transition-state theory on optB88-vdW//r2SCAN+rVV10 (no better than guessing on published processes) predicts that the initial uptake of MoOF4 after the inhibitor butanethiol (100 Pa; a full layer wherever it stays) on bare (100) face of TiN vs. amorphous SiO2 with 4.1 OH per nm² (precursor partial pressure 10 Pa) (remark: r2SCAN+rVV10 missed its lab check on sticking probabilities; first steps on ideal surfaces, not a film's selectivity; one patch of a glass that a learned potential made; the limits are for a further step that takes 1 s or no time; the slab has a lower form; this approach missed its lab check on selectivity; uptake on TiN(100) is rough) has a lower limit of log10 of the uptake rate on TiN(100) over that on SiO2 at 550 °C of -9.0 and an upper limit of lg(R_TiN(100)/R_SiO2) at T = 550 °C of -7.1.